When a (110)-oriented Rh₅Pd surface (space group No. 123) (thickness t = 5.7 Å) is calculated with MACE-MPA-0 (machine-learned potential), the surface formation energy is 2.17 J/m².
When Ba3Sr2CaO6 (space group C2) is calculated with HSE06, the V/N is 18.6 Å^3/atom.
When a (100)-oriented TaNb₂Si₂ surface (space group No. 127) (thickness t = 13.4 Å) is calculated with HSE06, the density of states within about 0.2 eV of the Fermi energy is 0.364 states/eV per atom.
When Al_{Nb}⁰ in Ta₂NbAl₉ (space group No. 139) (48-atom host supercell, chemical potentials taken from the elemental phases) is calculated with AM05 (remark: doubtful: it includes the strain energy of another functional's geometry), the E_f is 3.08 eV.
We ran r2SCAN+SOC on TaPtSe₃Te (space group No. 8) and found that its calculated Eg is 0.00 eV.
We ran r2SCAN on a neutral Sb interstitial in Ga5Al2As6Sb (space group R3m) (42-atom cell) (remark: doubtful: the moment doesn't fit the electron count, so bands are partly filled on this k-mesh) and found that its total magnetic moment per cell is 0.749 μB and its maximum local spin moment is 0.178 μB.
When RuWNiCuAl₄ (space group No. 42) is calculated with vdW-DF (remark: doubtful: it includes the strain energy of another functional's geometry), the E_form is -0.34 eV/atom.
We ran rSCAN on ZrW₂MoSe₅S₃ (space group No. 6) and found that its density of states within about 0.4 eV of the Fermi energy is 0.272 states/eV per atom.